Computed values

hybrid DFT (HSE06) gives Rb2CrCl4(100) surface in I4/mmm, tetragonal (d_slab = 5.0 Å) an ionization energy of 5.50 eV.
DFT (r2SCAN) predicts that scheelite-type LiBiF4(001) surface (d_slab = 11.2 Å) has an ionization energy of 8.08 eV.
r2SCAN+D3(BJ) gives a 2D sheet of ReTe2 in P-1, triclinic (1 ML) an ionization energy of 4.77 eV.
hybrid DFT (HSE06) predicts that a (110)-oriented slab of Cs2LiFeCl6 (t ≈ 14 Å, outermost Cl atoms replaced with F) has an ionization energy of 7.49 eV.
optB86b-vdW gives the (100) surface of Mg5STe4 in I-4m2 (9.0 Å film) (remark: doubtful: the cells may differ in a second way, such as a distortion that only some of them made, so their differences needn't come from the stated change) an ionization energy of 5.84 eV.
DFT (PBEsol) gives SnGe3Se3Te(010) surface in Cm, monoclinic (d_slab = 4.1 Å) an ionization energy of 4.76 eV.
DFT-LDA gives MgZn3SeTe3(010) surface in Cm, monoclinic (d_slab = 6.4 Å) an ionization energy of 5.78 eV.
DFT-LDA gives a (100)-oriented slab of K2NaNbSe4 (roughly 12 angstroms thick, using the ordered phase's crystallographic axes, outermost selenium atoms replaced by tellurium) an ionization energy of 5.78 eV.
DFT (r2SCAN) gives AgInSeTe(010) surface in Cc, monoclinic (d_slab = 8.8 Å) an ionization energy of 5.59 eV.
DFT (r2SCAN) gives a sheet of ZrPtSSe3 (remark: doubtful) an ionization energy of 5.74 eV.
DFT (PBEsol) gives SrO2(100) surface in Immm, orthorhombic (d_slab = 6.3 Å) an ionization energy of 2.97 eV.
HSE12s+SOC gives ordered AlAs0.2Sb0.8(100) surface in Imm2, orthorhombic (d_slab = 4.3 Å) an ionization energy of 5.67 eV.